Calculated properties

According to PBEsol, MgNd2CoCd [P4/mmm, #123] has a total magnetic moment per atom of 1.39 μ_B/atom.
According to BLYP, delafossite silver aluminum oxide [R-3m, #166] (remark: doubtful) has a hole eff. mass (directional harmonic avg.) of 1.046 m₀.
According to PBEsol, Cu3FeSe2S2 [Cmm2] (1 + 1 superlattice) has an E_f of -0.26 eV atom⁻¹.
At the PBEsol level, WMoRuRh [P4mm, #99] (SL with (m, n) = (3, 3)) shows a V/N of 14.4 Å3/atom.
According to TASK, MgPbP2 [I-42d, #122] has a CBM effective mass of 0.20 m₀.
According to r2SCAN, MgAuB4 [P6/mmm, #191] (SL with (m, n) = (1, 1)) has an E_f of 0.25 eV atom⁻¹.
According to HSE06, RbBrF [I4/mmm, #139] has a V/N of 27.6 Å3/atom.
At the PBEsol level, Fe2CoGa4 [I4/mmm, #139] shows an E_f of -0.20 eV atom⁻¹.
At the PBEsol level, NbRuCoPt [Pmmm, #47] shows a density of states within about 0.4 eV of the Fermi energy of 0.790 states/eV per atom.
At the LDA level, ZnCdS2 [P4/nmm, #129] (SL with (m, n) = (2, 2)) shows a calculated VBM–CBM gap of 0.00 eV.
According to r2SCAN, Hf2Fe7 [C2/m] (remark: doubtful: it includes the strain energy of another functional's geometry) has an E_f of -0.13 eV atom⁻¹.
According to GFN1-xTB (tight binding), Ga4P2AsSb [I-4, #82] has an arithmetic mean of the Voigt and Reuss shear moduli of 31.12 GPa, an aggregate Young's modulus Y (VRH) of 80.19 GPa, an elastic modulus C11 of 92.06 GPa, an elastic modulus C12 of 48.21 GPa, an elastic modulus C13 of 49.14 GPa and an elastic modulus C33 of 91.45 GPa.
According to AM05, CoCu3 [I4/mmm, #139] has a density of states within about 0.4 eV of the Fermi energy of 1.075 states/eV per atom, a spin polarization near the Fermi level of -69.54 % and a maximum spin magnetic moment on a single atom of 1.394 Bohr magnetons.
According to SevenNet-l3i5 (machine-learned potential), Pd4Ag2AlGa [Pmmm] (1 + 1 superlattice) has an E_f of -0.57 eV atom⁻¹.
According to HSE06, NaSrZnBi [F-43m, #216] has a calculated VBM–CBM gap of 0.41 eV.
At the r2SCAN level, PtPdSi [P4/nmm, #129] shows an E_f of -0.66 eV atom⁻¹.